Sc2SiSe4 (Fd-3m)
functional: r2SCAN+rVV10
density: 4.21 g/cm³
energy above competing phases: 215 meV/atom
cohesive energy: 4.73 eV/atom

BiCd2AlO6 (P2_1/c)
functional: r2SCAN meta-GGA
density: 8.02 g/cm³
energy above competing phases: 40 meV/atom
cohesive energy: 4.14 eV/atom

Ta2Al3C4 (P63/mmc)
functional: r2SCAN meta-GGA
density: 8.13 g/cm³
cohesive energy: 6.70 eV/atom
states at Fermi level: 0.127 per eV per atom

GaBO3 (gallium borate) (R-3c)
functional: r2SCAN meta-GGA
density: 5.79 g/cm³
cohesive energy: 4.93 eV/atom

AgMgGaTe3 (Cm)
functional: r2SCAN+rVV10
density: 5.17 g/cm³
energy above competing phases: 31 meV/atom
cohesive energy: 3.10 eV/atom

Ag2BiO3 (Pnn2)
functional: r2SCAN meta-GGA
density: 8.60 g/cm³
energy above competing phases: -3 meV/atom
cohesive energy: 3.40 eV/atom

TaFeB (P-62m)
functional: r2SCAN meta-GGA
density: 12.51 g/cm³
energy above competing phases: 29 meV/atom
cohesive energy: 6.81 eV/atom
states at Fermi level: 0.39 per eV per atom

YAg2In (Fm-3m)
functional: r2SCAN+rVV10
density: 8.43 g/cm³
energy above competing phases: -28 meV/atom
cohesive energy: 3.75 eV/atom
states at Fermi level: 0.33 per eV per atom

Pr4ZnSi3 (Pmm2)
functional: r2SCAN meta-GGA
density: 5.84 g/cm³
energy above competing phases: 13 meV/atom
states at Fermi level: 0.50 per eV per atom

alpha-Al2O3 (R-3c), no spin
functional: r2SCAN meta-GGA
density: 3.99 g/cm³
cohesive energy: 6.45 eV/atom
experiment: Al2O3 (α (corundum), R-3c): density = 3.96 g/cm³ (ceramic, 99.9% pure); Al2O3 (α, R-3c): cohesive energy = 3052 kJ/mol (0 K, from formation enthalpies)

ordered In1.5Al0.5O3 (R-3)
functional: r2SCAN meta-GGA
density: 6.57 g/cm³
energy above competing phases: 25 meV/atom
cohesive energy: 4.96 eV/atom

SrCu2O2 (I4_1/amd)
functional: r2SCAN meta-GGA
density: 5.61 g/cm³
energy above competing phases: 29 meV/atom
cohesive energy: 4.58 eV/atom
experiment: density = 5.54 g/cm³ (single crystal, X-ray density, X-ray diffraction)

Mg3Rh3Sb (R-3m)
functional: r2SCAN meta-GGA
density: 7.01 g/cm³
energy above competing phases: 41 meV/atom
cohesive energy: 4.00 eV/atom
states at Fermi level: 0.46 per eV per atom

Zr3MnFe8 (R3m)
functional: r2SCAN meta-GGA
density: 7.48 g/cm³
energy above competing phases: -20 meV/atom
cohesive energy: 4.98 eV/atom
states at Fermi level: 0.40 per eV per atom

UIrSn (P-62m)
functional: r2SCAN+rVV10
density: 14.35 g/cm³
energy above competing phases: -114 meV/atom
cohesive energy: 6.33 eV/atom
states at Fermi level: 0.78 per eV per atom

Ta2MoC3 (Immm)
functional: r2SCAN meta-GGA
density: 12.56 g/cm³
energy above competing phases: 100 meV/atom
cohesive energy: 7.81 eV/atom
states at Fermi level: 0.37 per eV per atom

TiSi (titanium monosilicide) (Cmcm)
functional: r2SCAN meta-GGA
density: 4.27 g/cm³
energy above competing phases: -41 meV/atom
cohesive energy: 5.46 eV/atom
states at Fermi level: 0.31 per eV per atom
experiment: TiSi (orthorhombic, Pnma): density = 4.34 g/cm³ (printed as specific gravity)

Cu2Au5In (I4/mmm)
functional: r2SCAN meta-GGA
density: 15.37 g/cm³
energy above competing phases: 49 meV/atom
cohesive energy: 3.47 eV/atom
states at Fermi level: 0.28 per eV per atom

Pd3Au13 (C2/m)
functional: r2SCAN meta-GGA
density: 17.58 g/cm³
energy above competing phases: 0 meV/atom
cohesive energy: 3.59 eV/atom
states at Fermi level: 0.28 per eV per atom

MgGa2Te4 (I-4)
functional: r2SCAN+rVV10
density: 5.01 g/cm³
energy above competing phases: -5 meV/atom
cohesive energy: 3.13 eV/atom

B1 zirconium nitride, spin-paired calculation
functional: r2SCAN meta-GGA
density: 7.25 g/cm³
cohesive energy: 7.18 eV/atom
states at Fermi level: 0.325 per eV per atom
experiment: ZrN (NaCl type, Fm-3m): cohesive energy = 7.52 eV per atom; ZrN (cubic, Fm-3m): density = 7.09 g/cm³ (298 K)

ReSbO6 (R-3)
functional: r2SCAN meta-GGA
density: 6.89 g/cm³
energy above competing phases: 45 meV/atom
cohesive energy: 4.89 eV/atom

ordered Hf0.75Zr0.25O2 (P-4m2)
functional: r2SCAN meta-GGA
density: 7.41 g/cm³
energy above competing phases: 37 meV/atom
cohesive energy: 7.71 eV/atom

Ca3MgS4 (P4/mmm)
functional: r2SCAN+rVV10
density: 2.62 g/cm³
energy above competing phases: 42 meV/atom
cohesive energy: 4.84 eV/atom